DFT results

r2SCAN gives the neutral C interstitial (C_i) in Mn2Fe3Ga3 (space group No. 47) (32-atom cell) (remark: doubtful) a net spin moment of the cell of 53.23 μB. BLYP predicts that a neutral Si-on-C antisite in SnSi4CGe4 (space group I-4m2) (50-atom cell) has a density of states within about 0.4 eV of the Fermi level of 0.149 states/eV per atom. LDA predicts that the (11-20) surface of AlGeO3 (space group P-31m) (9.7 Å film) has an ionization energy of 7.79 eV. r2SCAN predicts that the (010) surface of ordered Mg0.5Zn1.5Rh (space group No. 11) (6.0 Å film) has a density of states within about 0.2 eV of the Fermi level of 0.389 states/eV per atom. r2SCAN predicts that a neutral Ta vacancy (V_Ta) in a sheet of TaPdNiTe3 (36-atom cell) has a density of states within about 0.4 eV of the Fermi level of 0.549 states/eV per atom. HISS gives the (100) surface of CaMnOS (space group Cmc21) (5.6 Å film) (remark: not the ground state) a largest spin moment on one atom of 4.187 μB. MACE-MPA-0 (machine-learned potential) predicts that the (11-20) surface of CdAl4As4Se (space group No. 160) (6.1 Å film) has a surface energy of 0.55 J/m2. r2SCAN predicts that Nb2Mn3Ge (space group No. 194) has a bulk modulus of 133 GPa. r2SCAN predicts that Fe2Co3Pt5 (space group No. 123) has a density of states within about 0.4 eV of the Fermi level of 0.705 states/eV per atom, a spin polarisation near the Fermi level of -57.51 % and a largest spin moment on one atom of 3.187 μB. PBEsol gives the neutral H interstitial (H_i) in SrAu11Cu (space group No. 2) (26-atom cell) a density of states within about 0.4 eV of the Fermi level of 0.268 states/eV per atom. r2SCAN gives an As-for-S substitution (As_S) in AuCu2GaS4 (space group No. 121) (1 in 16) a density of states within about 0.4 eV of the Fermi level of 0.544 states/eV per atom. r2SCAN gives a (0001) film of Zr3In (about 10 Å thick, with Al for the outermost In) a density of states within about 0.2 eV of the Fermi level of 1.335 states/eV per atom. vdW-DF3-opt1 gives a neutral Mg-on-Au antisite in Mg4Au2Sn (space group R-3m) (28-atom cell, from the pure elements) (remark: doubtful: it includes the strain energy of another functional's geometry) a formation energy of 1.57 eV. Experiment gives InP (F-43m) a bulk modulus of 72.5 GPa. GFN1-xTB (tight binding) predicts that wurtzite indium phosphide (space group No. 186) has a bulk modulus of 68 GPa. mBEEF gives the (010) surface of Hg3Se2Te (space group No. 9) (20.0 Å film) an ionization energy of 5.41 eV. r2SCAN gives the (11-20) surface of SrNiF6 (space group No. 166) (7.1 Å film) an electron affinity of 7.29 eV. r2SCAN predicts that Ga substituting for In (site 3 of 3) in In6AlP7 (space group C2) (1 in 12) has a substitution energy of -0.17 eV. r²SCAN+rVV10 predicts that the (001) surface of NiHfAs2 (space group No. 62) (6.5 Å film) has a surface energy of 1.45 J/m2. PBEsol predicts that the (100) surface of Cd2OSe (space group No. 62) (15.0 Å film) has a surface energy of 0.46 J/m2. N12 gives a Mg-for-Ag substitution (Mg_Ag) (next to 6 Ag and 6 Pd) in Pd4Ag5 (space group No. 139) (1 in 15) (remark: doubtful: it includes the strain energy of another functional's geometry) a substitution energy of -1.32 eV. PBEsol predicts that Zr substituting for V (site 1 of 3) in V5S8 (space group C2/m) (1 in 10) (remark: doubtful: the moment doesn't fit the electron count, so bands are partly filled on this k-mesh) has a density of states within about 0.4 eV of the Fermi level of 0.621 states/eV per atom, a spin polarisation near the Fermi level of 11.70 %, a net spin moment of the cell of 1.762 μB and a largest spin moment on one atom of 1.525 μB. PBEsol gives the (11-20) surface of Ta2RuNiSi2 (space group No. 160) (4.1 Å film) an electron affinity of 4.36 eV. DD-r²SCANH gives Sr2CaPbTe4 (space group P2/m) a theoretical widest gap near the Fermi level of 3.059 eV and a theoretical gap between filled and empty levels of 3.059 eV. r2SCAN gives Sc4MgCdS8 (space group F-43m) a formation energy of -1.95 eV/atom.